Simulation summary

1. MoS8W3 (P-6m2), (0001)-plane biaxial strain: -2.25%: PET-MAD-S 1.6+D3(BJ) (machine-learned potential) elastic strain energy 18.23 meV/atom, mean in-plane stress (negative in compression) -7.322 GPa